According to GGA-PBE, copper iron selenide (P-42m) has a formation energy from the elements of -0.24 eV atom⁻¹.